Computed values

Crystal  Symmetry  Case  Functional  Remark  Result  measured
tetragonal Re₄CrSi₃  I4/mcm, no. 140  -  DFT-LDA  doubtful: it includes the strain energy of another functional's geometry  ΔEf -0.2 eV atom⁻¹  -
tetragonal TbNi₂B₂C (100)  I4/mmm, no. 139  7.0 Å slab  HSE06 hybrid DFT  -  theoretical Eg 0.0 eV  -
orthorhombic Ta₄Nb₂MoWCo₄  Amm2, no. 38  -  HSE06 hybrid DFT  -  ΔEf 0.1 eV atom⁻¹  -
monoclinic Zn₂Ga₂N₂SO  Pm, no. 6  -  AK13  -  direction-averaged optical dielectric constant 5.236; n_avg (long-wavelength limit, mean over directions) 2.288  -
monoclinic Ca₂YCu₉  C2/m, no. 12  neutral vacancy on the copper sublattice (VCu) (site 2 of 3), 36-atom host supercell  rev-vdW-DF2  -  density of states within about 0.4 eV of the Fermi energy 0.528 states/eV per atom  -
tetragonal Ta₃Al₂ (100)  P4/mbm, no. 127  13.8 Å slab  r2SCAN meta-GGA  -  average nearest-neighbor distance 2.600 Å; slab thickness d between the centres of the outermost atoms 12.63 Å; minimum interatomic distance 2.483 Å  -
trigonal W₂RuNi₂Si₄ (112̄0)  P3m1, no. 156  7.8 Å slab  HSE06 hybrid DFT  -  vacuum work function 4.6 eV  -
monoclinic CdHgZnS₃  P2₁, no. 4  -  DFT (PBEsol)  -  cell volume per atom 23 Å^3/atom  -
tetragonal RhPdBi₄  P4/mmm, no. 123  -  r2SCAN meta-GGA  -  density of states within about 0.2 eV of the Fermi energy 0.427 states/eV per atom  -
tetragonal KCaAs  P4/nmm, no. 129  -  r2SCAN meta-GGA  -  ΔEf -1.0 eV atom⁻¹  -
orthorhombic Hf₄O  Fdd2, no. 43  -  HISS  -  density of states within about 0.2 eV of the Fermi energy 0.333 states/eV per atom  -
orthorhombic SrSnS₂  Pmc2₁, no. 26  bromine-on-sulfur substitution (BrS) (next to 4 Sn and 2 Sr), 1 out of 16  MACE-MPA-0 (machine-learned potential)  -  ΔE_sub -0.3 eV  -
tetragonal La₂Rh₃ZnP₄  P4̄m2, no. 115  indium-on-zinc substitution (InZn), 1 out of 4  DFT (PBEsol)  doubtful  ΔE_sub 0.7 eV  -
trigonal Y₃GeTe₂  P3̄m1, no. 164  neutral tellurium-on-germanium antisite (TeGe), 24-atom host supercell, chemical potentials taken from the elemental phases  WC  doubtful: it includes the strain energy of another functional's geometry  formation energy -0.9 eV  -
tetragonal Y₃PdCu₂  P4/mmm, no. 123  -  r²SCAN+rVV10  -  theoretical Eg 0.0 eV  -
trigonal NaRhS₂  P3̄m1, no. 164  -  DFT (PBEsol)  -  ΔEf -0.8 eV atom⁻¹  -
Sr4Cu4ScAl3N4  I4mm  -  BLYP  doubtful: it includes the strain energy of another functional's geometry  ΔEf -0.8 eV atom⁻¹  -
orthorhombic BaScAuS₃  Cmcm, no. 63  -  mBEEF  -  theoretical largest Eg near the Fermi energy 1.864 eV; theoretical occupied-unoccupied gap 1.864 eV  -
tetragonal La₆Sn₃O₂ (101)  I4/mmm, no. 139  9.5 Å slab  r2SCAN meta-GGA  -  average nearest-neighbor distance 2.692 Å; slab thickness d between the centres of the outermost atoms 8.806 Å; minimum interatomic distance 2.369 Å  -
KTaO3  C2/c  (110) surface, 7.8 Å film  HSE06 hybrid DFT  -  ionisation energy 6.1 eV  -
rhombohedral YInSe₂ (112̄0)  R3m, no. 160  4.0 Å slab  r²SCAN+SOC  doubtful: it includes the strain energy of another functional's geometry  surface energy γ 0.5 J/m^2  -
hexagonal Mo₂Ru₃Ni (112̄0)  P6̄m2, no. 187  5.4 Å slab  DFT-LDA  -  vacuum work function 4.2 eV  -
orthorhombic CoCrFeO₄  Imma, no. 74  nickel-on-iron substitution (NiFe), 1 out of 4  r2SCAN meta-GGA  not the ground state  lattice parameter a 5.842 Å; unit-cell edge length b 5.944 Å; c lattice constant 8.375 Å; average of the 4 shortest interatomic distances from the doping site 1.958 Å; volumetric strain based on volume per atom -0.676 %  -
Sr3As2  Immm  (100) surface, 9.1 Å film  r2SCAN meta-GGA  -  average nearest-neighbor distance 2.969 Å; slab thickness d between the centres of the outermost atoms 6.957 Å; minimum interatomic distance 2.863 Å  -
hexagonal Ba₃Sr₂Al₅Sn  P6̄m2, no. 187  -  r²SCAN+SOC  -  density of states within about 0.4 eV of the Fermi energy 0.406 states/eV per atom  -
rhombohedral Y₄Zn₃In  R3̄m, no. 166  lead-on-indium substitution (PbIn), 1 out of 4  r2SCAN meta-GGA  -  ΔE_sub -0.1 eV  -
monoclinic Sc₃HfAl₈  Cm, no. 8  neutral hafnium-on-scandium antisite (HfSc) (next to 12 Al and 4 Sc), 36-atom host supercell  MS-PBEl  -  density of states within about 0.4 eV of the Fermi energy 0.432 states/eV per atom  -
MnRuIrGe  F-43m  (110) surface, 4.2 Å film  r2SCAN meta-GGA  doubtful  average nearest-neighbor distance 2.583 Å; slab thickness d between the centres of the outermost atoms 2.650 Å; minimum interatomic distance 2.566 Å  -
hexagonal SrZn₂ (101̄0)  P6₃/mmc, no. 194  5.0 Å slab  HSE06 hybrid DFT  doubtful  density of states within about 0.2 eV of the Fermi energy 0.393 states/eV per atom  -
monoclinic Ag₂Hg₄InGaSe₈  Pm, no. 6  -  DFT (PBEsol)  -  ΔEf -0.3 eV atom⁻¹  -
c-boron nitride  -  nickel-on-boron substitution (NiB), 1 out of 27  r2SCAN meta-GGA  -  theoretical largest Eg near the Fermi energy 2.490 eV; theoretical occupied-unoccupied gap 0.897 eV  undoped BN (zincblende, F-43m): band gap = 6.4 eV (300 K)
CsRbNa2S2  P4mm  neutral S vacancy (site 1 of 2), 48-atom cell, from the pure elements  optB88-vdW  doubtful: it includes the strain energy of another functional's geometry  formation energy 4.6 eV  -